- w-InN, Ge$_\text{In}$, net charge +1 per defect, number density 1 x 10^20/cm^3, scattering by free charge carriers excluded: HSE06 (partly with r2SCAN force constants) + T-matrix and Boltzmann transport (remark: the same calculation in r2SCAN missed its lab check on dopants that give free carriers) average defect scattering rate of 0.5 THz phonons from mass contrast alone 0.0024 ns⁻¹, average defect scattering rate of 1 THz phonons from mass contrast alone 0.038 ns⁻¹, average defect scattering rate of 1.5 THz phonons from mass contrast alone 0.20 ns⁻¹, average defect scattering rate of 2 THz phonons from mass contrast alone 0.65 ns⁻¹, average defect scattering rate of 3 THz phonons from mass contrast alone 7.4 ns⁻¹, average defect scattering rate of 4 THz phonons from mass contrast alone 18 ns⁻¹